Calculated properties

[r²SCAN] Zr2Co2Pt [No. 127]: mean net atomic charge of Zr from Bader analysis = 1.59 e, mean net atomic charge of Co from Bader analysis = -0.86 e, mean net atomic charge of Pt from Bader analysis = -1.45 e
[r²SCAN+rVV10 shifted to the HSE06 gap] C16H16N2O4 [No. 2]: direct absorption onset at α = 1 μm⁻¹ = 3.99 eV, calculated absorption onset energy minus bandgap = 0.16 eV, direct absorption onset at α = 10 μm⁻¹ = 4.05 eV, absorption coefficient at 589 nm from direct transitions = 0.00 per μm, ideal PCE at 0.5 μm absorber thickness (direct transitions only) = 0.0 %
[r²SCAN+U] Cs3MnF7 [No. 127]: bulk modulus = 27 GPa
[r²SCAN] ZrNi4Sn [F-43m]: N(EF) including spin-orbit coupling = 0.84 per eV per atom